First-principles data

Crystal  Space group  Case  Method  Remark  Electron affinity (semilocal DFT) [eV]  Semi-local DFT ionization potential (IP) [eV]
AgC6O2N2H5S(100) surface  #14  -  r²SCAN+rVV10  -  2.82  5.39
CuInGeS4(100) surface  #82  -  r²SCAN+rVV10  -  4.81  6.39
stannite Cu2ZnSiTe4(001) surface  -  -  r²SCAN+rVV10  about 0.3 eV more on a face of like energy  3.97  4.46
HgGa2Te2(0001) surface  #166  -  r²SCAN+rVV10  -  4.28  4.76
wurtzite-derived Zn2PN3(100) surface  -  -  r²SCAN+rVV10  -  2.28  5.42
Sr7W4O19(100) surface  #12  -  r²SCAN+rVV10  about 1.5 eV less on a face of like energy; the crystal distorts in a learned potential  3.01  6.23
ordered BeGe0.5Si0.5N2(110) surface  #82  -  r²SCAN+rVV10  -  2.85  6.85
Ag2Ga2TeSe3  C2  (11-1) surface  r²SCAN+rVV10  -  4.57  5.47
Sr3Sc2O6  I4/mmm  (001) surface  r²SCAN+rVV10  about 0.5 eV more on a face of like energy  1.69  4.67
ordered ZnTe0.25Se0.5S0.25(110) surface  #121  -  r²SCAN+rVV10  -  3.85  5.80
manganese thiochromite(20-1) surface  #12  -  r²SCAN+rVV10  -  4.46  5.37
Ag2GeSeS2  Cmc21  (100) surface  r²SCAN+rVV10  -  4.67  5.57
Sc4C3  I-43d  (100) surface  r²SCAN+rVV10  -  2.53  3.06
Be2Ge2As3P  C2  (11-1) surface  r²SCAN+rVV10  -  4.35  5.24
SrNi2(AsO4)2(0001) surface  #148  -  r²SCAN+U+rVV10  -  2.10  5.79
Er(OH)Se(001) surface  #11  -  r²SCAN+rVV10  about 0.7 eV more on a face of like energy; 4f levels left out  2.08  4.60
Mg2ZnTe3(010) surface  #9  -  r²SCAN+rVV10  -  3.33  5.92
ZnInAsSe(11-20) surface  #160  -  r²SCAN+rVV10  -  4.43  5.12
alpha-nitrate of potash(100) surface  -  -  r²SCAN+rVV10  about 0.5 eV less on a face of like energy  3.18  6.63
Zn(OTf)2(0001) surface  #148  -  r²SCAN+rVV10  -  1.25  7.95
KAlMo2O8  P-3m1  (0001) surface  r²SCAN+rVV10  -  2.37  6.71
ordered InSb0.75P0.25(010) surface  #25  -  r²SCAN+rVV10  -  4.45  4.64
CaBi2Te4(0001) surface  #166  -  r²SCAN+rVV10  -  4.18  5.07
spinel zinc gallium oxide(100) surface  #227  -  r²SCAN+rVV10  -  3.65  6.85